When single Y atom on freestanding monolayer 1H-MoS2 with a top-and-bottom S pair both substituted by O is calculated with HSE06+rVV10 on r²SCAN+rVV10 geometries (remark: not checked against measurements), the Eb for penetration through the sheet, from the most stable site is 3.57 eV. We ran r²SCAN+rVV10 on one Nb atom on free-standing monolayer 1H-MoTe2 with O in place of one Te of the upper face (remark: not checked against measurements; the top is a crossing of two electronic states; assumes that the spin changes freely) and found that its Eb for penetration through the sheet, from the most stable site is 4.03 eV. We ran rev-vdW-DF2 on r²SCAN+rVV10 geometries on single Zr atom on freestanding h-BN monolayer with a 21.8° tilt grain boundary of pentagon-heptagon (5-7) pairs containing N-N bonds (remark: not checked against measurements; the highest hop lies on one face, not in the crossing; assumes that the spin changes freely) and found that its Eb for penetration through the sheet, from the most stable site is 3.82 eV.